r2SCAN+rVV10 predicts that GeIn4STe6 [P-3m1] (on the lattice of GeSb4STe6) has a mean distance to the nearest neighbour of 2.895 Å and a mean distance from the In site to its 6 nearest neighbours of 2.968 Å.

DFT-r2SCAN predicts that As6 Ga7 Sb1 [R3m] (+3% equibiaxial strain in (0001), other strain components zero) has a mean distance to the nearest neighbour of 2.489 Å, a shortest distance from As to its first shell of neighbours of 2.468 Å and a longest distance from As to its first shell of neighbours of 2.535 Å.

DFT-r2SCAN gives hexagonal Laves phase Mn2Co3Ge (-1.5% equibiaxial strain in (11-20), other strain components zero) a mean distance to the nearest neighbour of 2.437 Å, a shortest distance from Mn to its first shell of neighbours of 2.732 Å and a longest distance from Mn to its first shell of neighbours of 2.939 Å.

rVV10 gives Pt2 Se5 Te3 V2 [P3m1] (cell parameters taken from Ta2Pt2Se5Te3) a mean distance to the nearest neighbour of 2.633 Å and a mean distance from the V site to its 6 nearest neighbours of 2.677 Å.

DFT-r2SCAN gives Co2 Ga1 Hf2 In1 Ir2 [P-4m2] (+2% equibiaxial strain in (001), other strain components zero) a mean distance to the nearest neighbour of 2.728 Å, a shortest distance from Ir to its first shell of neighbours of 2.743 Å and a longest distance from Ir to its first shell of neighbours of 3.302 Å.

DFT-HSE06 predicts that Ac1 In1 O1 Se2 [P4/nmm] (cell parameters taken from AcInOS2) has a mean distance to the nearest neighbour of 2.462 Å and a mean distance from the Se site to its first shell of neighbours of 2.499 Å.

DFT-r2SCAN predicts that sodium chloride [R3m] (+3% equibiaxial strain in (11-20), other strain components zero) has a mean distance to the nearest neighbour of 2.714 Å, a shortest distance from Cl to its first shell of neighbours of 2.712 Å and a longest distance from Cl to its first shell of neighbours of 2.726 Å.

DFT-r2SCAN gives LiYbAu2P2 [P-3m1] (on the lattice of LiYbCu2P2) a mean distance to the nearest neighbour of 2.453 Å and a mean distance from the Au site to its 7 nearest neighbours of 2.522 Å.